Calculated properties

PBEsol (partly with r²SCAN force constants) + T-matrix and Boltzmann transport run on 4H-SiC in P63mc, Ag on Si's site, 4H polytype, hexagonal (h) Si site, charge -1, 2 unpaired electrons, no free-carrier scattering, 1e20 defects/cm³, averaged over directions (remark: the same calculation in r2SCAN missed its lab check on dopants that give free carriers; the defect's scattering is probably a little low; leaves out scattering by the defect's spin or reorientation; may not be converged in the phonon mesh; rough, as its electronic state depends on the k-points; the force constants are rough; sensitive to a small gap between the defect's levels) finished: lattice thermal conductivity at 200 K = 163 W/(m K), lattice thermal conductivity at 400 K = 89.0 W/(m K), lattice thermal conductivity at 600 K = 66.0 W/(m K)
r²SCAN+rVV10 run on vacuum-separated Hf₀.₅Zr₀.₅O₂ (001) slab containing 8 cation planes and constructed from the non-centrosymmetric orthorhombic structure (space group Pca2_1), polar axis along c, alternating Hf and Zr planes, clean surfaces labeled by the as-cut polarization (remark: not checked against measurements; the film left that phase as it relaxed, and what it became depends on the search) finished: mean bond length of O bound to 4 cations (at the polarization's negative face) = 2.24 Å, mean Bader charge of O bound to 4 cations (at the polarization's negative face) = -1.37 e
HSE06 on r²SCAN geometries run on non-crystalline Ga₂O₃, O atom (bonded to 3 Ga; 3.95 Å from the defect) at an O vacancy holding one H (charge +1; as H on metal; the missing O was bonded to 3 Ga; nearest metals Ga at 1.9 Å, Ga at 2.1 Å, Ga at 2.1 Å, Ga at 3.0 Å and Ga at 3.2 Å) (remark: such values missed their lab check; a learned potential made the glass) finished: quadrupole coupling C_Q of ¹⁷O = 4.59 MHz
PBEsol on HSE06 geometries run on monoclinic ZrO2 in P21/c, F on O's site next to Ti on Zr's site, charge 0, spin 1/2, on the O site with 3 Zr at a mean 2.09 Å, about C1 symmetry, nucleus: Ti with 6 O at 2.03 to 2.27 Å and 1 F at 2.14 Å, part of the defect and with the most spin (remark: transition-metal guests' couplings missed their lab check; the orbital term is left out, and may be large) finished: axial ⁴⁷Ti hyperfine coupling b (A∥ = a + 2b) = 14.8 MHz
r²SCAN run on zinc-blende indium phosphide, Be-P pair (Be_In–P_In), charge 0, Cs symmetry, local vibrational mode: the 11th highest of 13 found about its light atoms, in a phonon gap (remark: further local modes may be missing) finished: share of the mode's kinetic energy (on a P 2.31 Å from the defect's P) = 0.19, share of the mode's kinetic energy (on a P 2.27 Å from the defect's Be) = 0.19, share of the mode's kinetic energy (on a P 2.24 Å from the defect's Be, the higher in share of 2 such) = 0.12, share of the mode's kinetic energy (on the defect's Be) = 0.12, share of the mode's kinetic energy (on a P 2.24 Å from the defect's Be, the lower in share of 2 such) = 0.10, share of the mode's kinetic energy (on the defect's P) = 0.03
CCSD(T)//ωB97X-D3(BJ) run on gas-phase reaction SiBr₃F + HF → SiBr₂F₂ + HBr finished: reaction enthalpy at 298 K = -61.7 kJ/mol
r²SCAN run on amorphous In-Ga-O with In:Ga = 1:2, O atom (bonded to 4 In; 3.25 Å from the defect) at interstitial H (charge +1; as a hydroxyl; nearest metals Ga at 2.3 Å, In at 2.4 Å, In at 2.6 Å, Ga at 2.7 Å and In at 2.9 Å) (remark: such values missed their lab check; a learned potential made the glass) finished: quadrupole coupling C_Q of ¹⁷O = -3.00 MHz, field-gradient asymmetry η = 0.56
r²SCAN+rVV10 on rescaled rev-vdW-DF2 geometries run on O at a subsurface interstitial site of Pd(111), weakest-bound of 9 O_ads per cell (15.1 nm⁻²) taken to its lowest-energy site with depth between 2.15 and 4.3 Å, the rest remaining O_ads (remark: the same calculation in rev-vdW-DF2 missed its lab check on pure metals; metastable, as a structure with a displaced host atom lies over 1 eV lower; reference state: metastable, as a structure with a displaced host atom lies over 1 eV lower) finished: energy relative to O on the surface = -0.67 eV
HSE run on O₂ as a molecular interstitial in an amorphous oxide with cation composition In:Ga = 1:5, adjacent to a void, where the 0 charge state is a spin-triplet O₂ molecule with one O coordinated to In at 2.55 Å and the other to no cation (remark: a learned potential made the glass; not checked against measurements, and a related check on crystals missed; one site in one model; includes a lasting rearrangement of the glass) finished: effective correlation energy U = 0.43 eV
HSE run on zinc-blende ZnS in F4̄3m, Au-on-Zn substitution, lowest-energy configuration for each charge state (remark: not checked against measurements) finished: isotropic principal value of the elastic dipole (positive if it expands the crystal) (charge -1, Fermi level at the valence band top) = 2.6 eV
RPBE//rev-vdW-DF2 run on AlH₃Cl(ads) → AlH₂Cl(ads) + H(ads) on the Mo(110) surface (remark: a bond is so stretched that an adsorbate may be little more than its pieces; the path may not begin at the reactant's pose; no saddle was found on the path) finished: energy of the proposed path's top above the adsorbed reactant = 0.26 eV
r²SCAN on HSE06 geometries run on ZrSiO4 in I41/amd, F on O's site next to a vacancy of Si, charge 0, spin 1/2, about Cs symmetry, nucleus: Zr with 8 O at 2.14 to 2.20 Å, 2.16 Å from the atom with the most spin finished: quadrupole coupling eQVzz/h of ⁹¹Zr = 1.60 MHz, net spin on the atom (in its Voronoi cell) = -0.020 electrons
rev-vdW-DF2 run on gaseous C7H21B3ClN5 (SMILES CN(C)B1N(C)B(Cl)N(C)B(N(C)C)N1C), from the crystal with space group P21/c, Z = 4 per primitive cell finished: dipole moment = 2.61 D, mean B-Cl bond length = 1.801 Å, mean B-N bond length = 1.446 Å
DLPNO-CCSD(T)/CBS//B3LYP-D4 plus ωB97M-V/SMD solvation run on wet-etch step in which HF in water breaks the Si-Cl bond of SiH₃-Cl, explicit solvation by 3 further H2O, 1 mol dm⁻³ etchant, by an associative mechanism (remark: this method missed its lab check; no saddle was found, so a constrained structure stands in for it) finished: Gibbs energy of the second transition state relative to the separated reactants (Si-Cl breaks, 25 °C) = 19.2 kJ/mol
PBEsol (partly with r²SCAN force constants) + T-matrix and Boltzmann transport run on zinc-blende ZnTe, O-on-Te substitution, charge q = 0, with off-site relaxation of O, n_def = 1×10²⁰ cm⁻³ (remark: the same calculation in r2SCAN missed its lab check) finished: mean phonon-defect scattering rate from the mass change alone (0.5 THz) = 0.069 ns⁻¹, mean phonon-defect scattering rate from the mass change alone (1 THz) = 1.3 ns⁻¹, mean phonon-defect scattering rate from the mass change alone (1.5 THz) = 9.3 ns⁻¹, mean phonon-defect scattering rate from the mass change alone (2 THz) = 31 ns⁻¹
HSE run on Aurivillius-phase strontium bismuth tantalate in Cmc2₁, Er-on-Bi substitution (remark: a further charge may be stable) finished: only stable charge = 0.00 e
r²SCAN run on cubic gallium phosphide, Rh-on-Ga substitution, total magnetic moment 0 μB for q = +2 and 1 μB for q = +1 (remark: one charge would lose its carrier to a band; this method missed its lab check) finished: transition level above valence band (+2/+1) = -0.01 eV, transition level below conduction band (+2/+1) = 1.86 eV
r²SCAN ΔSCF on r²SCAN+rVV10 geometries run on hydroxylated α-Al₂O₃(0001) surface with 15.3 bridging OH groups per nm², C atom (in a molecule with no bond to the surface; bonded to 2 H and 2 C; one of 2 alike) of intact adsorbed BuPO3H2, areal coverage of 0.73 per square nanometer (remark: its lab check passed, but had no case like this) finished: core-level C 1s binding energy (from the vacuum level of the adsorbate-free surface, calibrated to one measured line) = 289.78 eV
rev-vdW-DF2 run on otherwise H-covered Ge(110), band of the rock of GeH3 bonded to Ge (2 modes per cell) at the reacting site before the step GeH3* → GeH* + H2(g) (at two bonded surface atoms (Ge-GeH3 and Ge-H)), 1.4 nm² cell (remark: not checked against measurements) finished: infrared intensity (per cell, field normal to the surface) = 1.8 km/mol
r²SCAN on PBEsol geometries run on non-crystalline Ru₅₄Si₃₆N₁₀, rapidly cooled from the liquid state (remark: a learned potential made the glass) finished: rough share of the projected density of states at the Fermi level (on Ru) = 95 %, rough share of the projected density of states at the Fermi level (on Si) = 3 %, rough share of the projected density of states at the Fermi level (on N) = 2 %
PBEsol on r²SCAN geometries run on IrSi (iridium monosilicide) in Pnma, Os solute, chemical potentials bounded by the elemental phases or spontaneous vacancy formation, competing compounds not considered (remark: not checked against measurements) finished: equilibrium activation energy of diffusion as an interstitial, from its most stable site (Ir-rich) = 4.06 eV, equilibrium activation energy of diffusion as an interstitial, from its most stable site (Si-rich) = 5.51 eV
rev-vdW-DF2 run on single S adatom on bare CoSi2(111), ending in a Si-Co-Si trilayer (remark: not checked against measurements) finished: adsorption energy from the free atom (negative if bound) = -4.379 eV
LDA run on CuInP2S6-type monolayer of AgBiP2Se6 in its polar form, the polar form is taken with its dipole pointing up, doped by two symmetric gates, carriers at 300 K, atoms held fixed (remark: not checked against measurements; rough if the carriers fill a light pocket) finished: Fermi level minus the valence band maximum with 10×10¹³ holes per cm² = -28 meV, Fermi level minus the valence band maximum with 3×10¹³ holes per cm² = 19 meV, Fermi level minus the valence band maximum with 1×10¹³ holes per cm² = 52 meV, Fermi level minus the conduction band minimum with 1×10¹³ electrons per cm² = 102 meV, Fermi level minus the conduction band minimum with 3×10¹³ electrons per cm² = 157 meV
PBE0-D3(BJ)/SMD//B3LYP-D4 run on splitting of Al(OH)F(H₂O)-OAl(OH)₂(H₂O) (Al₂O₃ model cluster) at the Al–O bond by H₂O₂ (its O–O bond remaining unbroken) under aqueous conditions, 3 additional explicit waters, etchant concentration 1 mol/L, via initial coordination of the entering group to the metal (remark: this method missed its lab check; the change with temperature is unreliable; the metal has fewer neighbors than in many solids, so may react far more easily than its film; the metal may hold too few waters; ωB97M-V's barriers on metals are below measured ones; forms with a further bridge, which can be much lower, were left out) finished: log10 of the Eyring rate per bond in s⁻¹ (80 °C, 1 mol/L of etchant) = 6.0
rev-vdW-DF2 run on surface reaction Pt(CH₂CHCH₂)₂* + O* ⟶ Pt(CH₂CHCH₂)* + CH₂CH(CH₂)O* on the Pt(111) slab (remark: this method puts whole depositions too far uphill) finished: reaction energy (each species adsorbed separately) = 0.05 eV
HSE06 on r²SCAN geometries run on amorphous Ga-Zn oxide (Ga:Zn = 2:1), O atom (bonded to 1 Ga and 2 Zn at 1.82 to 1.94 Å), defect-free, quenched sample 3 (remark: such values missed their lab check; a learned potential made the glass) finished: quadrupole coupling C_Q of ¹⁷O = 4.30 MHz
HSE run on Ga replacing Si near the interface of an amorphous SiO₂ layer on amorphous InGaZnO₄, 1.8 Å from interface 2 in a-SiO₂, coordinated by 4 O (remark: one site in one model; a metastable level; not converged with the cell's size; this method missed its lab check; includes rebonding) finished: vertical level above valence band of amorphous InGaZnO4 (charge 0 to -1) = 2.86 eV, relaxation energy after the vertical transition (charge 0 to -1) = 2.04 eV, mass-weighted displacement ΔQ between the charge states (0/-1) = 9.2 amu^½ Å
DD-PBE0 on HSE06 geometries run on zinc-blende SiGe in F-43m, Pd on Si's site, an ordered alloy, charge +1, spin 1/2, about C3v symmetry, nucleus: Ge with 3 Si at 2.39 Å and 1 Pd at 2.43 Å, with the most spin (remark: sensitive to the k-mesh) finished: net spin on the atom (in its Voronoi cell) = 0.226 electrons
r²SCAN run on MgZnO₂ (Pmc21) with Mo replacing 6.25% of the Zn atoms, i.e. 1.3×10²¹ Mo atoms per cm³, ordered alloy, periodic array of neutral dopants, at the undoped r2SCAN lattice, site symmetry 1, no spin-orbit coupling (remark: the same calculation in HSE06 missed its lab check; another form is close in energy, and other methods may prefer it; dopant states pin the Fermi level, so the carrier count is an estimate) finished: computed change in the band gap on doping (between the host-like band edges) = -0.108 eV
harmonic transition-state theory on rev-vdW-DF2 run on conversion of surface-bound BH₃ to surface-bound BH₂ and one H adatom on Ir(111) with acac preadsorbed at an areal density of 1.9 nm⁻², 1.61 nm² cell, acac: acetylacetonate (remark: this method missed its lab check on clean surfaces' barriers; any barrier to entering the layer is left out; the saddle is mainly another motion than the bond's breaking; further bonds break past the saddle) finished: log10 of the reaction probability per collision from the gas (300 °C, if the layer doesn't block it) = 0.0
binary-encounter-Bethe (BEB) theory on G0W0 levels//ωB97X-D3(BJ) run on gaseous Nb(NtBu)H2, name: (tert-butylimido)dihydridoniobium (remark: not checked against measurements) finished: electron-impact ionization rate coefficient (Maxwellian electrons, kT = 2 eV) = 9.1e-16 m³/s, electron-impact ionization rate coefficient (Maxwellian electrons, kT = 3 eV) = 6.1e-15 m³/s, electron-impact ionization rate coefficient (Maxwellian electrons, kT = 5 eV) = 3.5e-14 m³/s, electron-impact ionization rate coefficient (Maxwellian electrons, kT = 10 eV) = 1.6e-13 m³/s
RPBE//rev-vdW-DF2 run on SiF₃ adsorbed on the Si-terminated NbSi₂(101̄2) surface pre-covered by 5.2 Cl nm⁻², lateral cell area: 1.53 nm² (remark: the same calculation in rev-vdW-DF2 missed its lab check on clean surfaces) finished: formation energy (against HF(g), SiH4(g) and H2(g)) = -3.50 eV, change in adsorption energy from the clean surface (positive if weaker) = 0.08 eV